First-principles data

Calculations on layered hexagonal (held flat) GaN with Mg on 16.7% of the cation sites and Sn on 16.7% of the cation sites (stress-free, one quasi-random Ga32Mg8Sn8N48 cell) with DFT-PBEsol (remark: not checked against measurements) yield a lattice constant a of 3.417 Å and a lattice constant c of 4.667 Å.

With LC-ωPBE-D3(BJ)/SMD//B3LYP-D4, we obtain for the breaking of the Si-N bond of the SiN_x model cluster Si(NH2)F2-N(SiH3)2 by the H3PO4/H3O⁺ pair in water (3 more waters included explicitly, 1 mol dm⁻³ etchant with its components already associated, proceeds associatively) (remark: this method missed its lab check) a Gibbs energy of the fourth intermediate relative to the separated reactants (adduct, 25 °C) of -64.0 kJ/mol, a Gibbs energy of the fifth transition state relative to the separated reactants (Si-N breaks, 25 °C) of -24.4 kJ/mol and a Gibbs energy of the product complex relative to the separated reactants (25 °C) of -65.2 kJ/mol.

Calculations on the recoil ejection of Si from the surface of reconstructed a-SiO2 surface with OH (kick along the outward normal to the Si atom and not to its ligands, which has 4 Si-O bonds to the surface or its ligands and lies 2.57 Å below the highest atom, 1.45 nm² cell at 0 K) with DFT-r2SCAN (remark: not checked against measurements; a learned potential made the glass) yield a frozen-atom removal energy (to take neutral Si far away with every atom frozen) of 21.07 eV.

With HSE06 on r²SCAN geometries, we obtain for a Zn atom (bonded to 4 O at 1.98 to 2.14 Å) in amorphous ternary oxide containing indium and zinc in a mole ratio of 2 to 1 (pristine, quenched model 4) (remark: such values missed their lab check; a learned potential made the glass; the sign means little, as η is near 1) a quadrupole coupling C_Q of ⁶⁷Zn of -18.6 MHz.

With DFT-HSE06, we obtain for La on Zr's site next to N on O's site in monoclinic ZrO2 (P21/c) (charge -1, spin 1/2, on the O site with 4 Zr at a mean 2.21 Å, about C1 symmetry, nucleus: O with 4 Zr at 2.12 to 2.36 Å, 2.6 Å from the atom with the most spin) (remark: this charge is never the stable one) a net p spin on the atom (in its PAW sphere) of 0.027 electrons.

With HSE06 on r²SCAN geometries, we obtain for an O atom (bonded to 2 Ga and 2 Zn; 3.19 Å from the defect) at an O vacancy (charge 0; the missing O was bonded to 1 Ga and 2 Zn; nearest metals Ga at 1.5 Å, Zn at 1.5 Å, Zn at 2.2 Å, Zn at 3.2 Å and Zn at 3.6 Å) in amorphous ternary oxide containing gallium and zinc in a mole ratio of 1 to 5 (remark: such values missed their lab check; a learned potential made the glass) a quadrupole coupling C_Q of ¹⁷O of -1.99 MHz.

Calculations on the reaction N-H* + WF6 → N-WF5* + HF (first ligand exchange) on GaN(10-10), with one NH2 on each top Ga and one H on each top N (0.99 nm² cell) with r²SCAN+rVV10 (remark: other bonds change too) yield a W-N distance at the transition state (a bond that the reaction forms) of 1.84 Å, a N-H distance at the transition state (a bond that the reaction breaks) of 1.25 Å, a W-F distance at the transition state (a bond that the reaction breaks) of 2.35 Å and a lower bound on the transition state's imaginary frequency of 750 cm-1.

Calculations on an O vacancy near the interface of SiO2 on Si0.5Ge0.5(001) strained to Si (0.1 Å into the amorphous SiO2 from interface 1, total charge +1, reaction: among the atoms of Si-H-Si, a step that breaks Si-H and forms Si-Si and O-H) with r²SCAN + transition-state theory with a kT/h prefactor (remark: one path at one site in one model; a more direct path may be much lower; more than one step, with one saddle converged; not checked against measurements) yield a log10 of the zero-point-corrected forward rate per second (at 125 °C) of -9.6, a log10 of the zero-point-corrected forward rate per second (at 400 °C) of -0.2, a log10 of the zero-point-corrected reverse rate per second (at 125 °C) of 2.3 and a log10 of the zero-point-corrected reverse rate per second (at 400 °C) of 6.9.

With harmonic transition-state theory on optB88-vdW//rev-vdW-DF2, we obtain for adsorbed Al(CH3)2ClI → adsorbed Al(CH3)2Cl + adsorbed I on η2-CuAl(001) with Al/Cu termination, lattice axes labelled so that b < c < a (remark: the same calculation in rev-vdW-DF2 missed its lab check on barriers) a log10 of the forward rate constant in s⁻¹ (200 °C) of 8.0, a log10 of the forward rate constant in s⁻¹ (300 °C) of 8.8, a log10 of the forward rate constant in s⁻¹ (400 °C) of 9.4 and a log10 of the backward rate constant in s⁻¹ (300 °C, per site at unit coverages) of 6.6.

With DFT-r2SCAN, we obtain for the 12 O atoms (those within 4 Å of the defect) at interstitial H (charge -1; as H on metal; nearest metals Zn at 1.7 Å, Ga at 1.7 Å, Zn at 2.6 Å, Ga at 3.2 Å and In at 3.3 Å) in amorphous In-Ga-Zn oxide (In:Ga:Zn = 1:1:2) (remark: not checked against measurements; a learned potential made the glass; usually not the lowest form at this charge; includes a lasting rearrangement of the glass; without the cell's charged background, about 0.2 eV higher per unit of positive charge) a mean initial-state O 1s binding-energy shift (relative to the same atoms without the defect) of -0.12 eV.

With harmonic transition-state theory on RPBE//rev-vdW-DF2, we obtain for CH3OH* → CH3* + OH* on the Rh(111) surface with 1.9 (Cp) nm⁻² preadsorbed (slab area 1.57 × 10⁻¹⁴ cm² per cell) (remark: a lower path, on which other bonds change too, may exist) a log10 of the forward rate constant in s⁻¹ (200 °C) of -12.0, a log10 of the forward rate constant in s⁻¹ (300 °C) of -7.8, a log10 of the forward rate constant in s⁻¹ (400 °C) of -4.9, a log10 of the backward rate constant in s⁻¹ (300 °C, per site at unit coverages) of -6.0 and a log10 of the reaction probability per collision from the gas (300 °C, if the layer doesn't block it) of -23.4.

Calculations on the gas-phase protolysis Pt(CH3)2CpCl + HCl → Pt(CH3)CpCl2 + CH4 with ωB97X-D3(BJ) yield a Pt-Cl distance (new bond in the first product) of 2.31 Å, a Pt-Cl Mayer bond order (new bond in the first product) of 0.81, a Hirshfeld charge on the Pt in the first product of 0.51 e, a H-C distance (new bond in the second product) of 1.10 Å and a H-C Mayer bond order (new bond in the second product) of 1.00.